At the DFT-r2SCAN level, the hexagonal KScO<sub>2</sub> (11-20) surface in No. 194 (t<sub>film</sub> = 8.0 Å) shows an ionization energy of 3.52 eV. According to DFT-HSE06, the orthorhombic Pb<sub>3</sub>O<sub>4</sub> (100) surface in No. 55 (t<sub>film</sub> = 17.0 Å) has an ionization energy of 6.56 eV.